Simulation summary

formula & functional & remark & valence offset (film less substrate) [eV] & conduction offset (film less substrate) [eV] \\
\hline
tetragonal ZnSnP2(101)/tetragonal CdSnP2(101) heterojunction, fit 3 & r2SCAN+rVV10 & not checked against measurements & 0.08 & 0.53 \\